Task: estimate the hybrid DFT (HSE06) result for orthorhombic Sr3BaB8S16 [#16].
Answer: calculated band gap 3.41 eV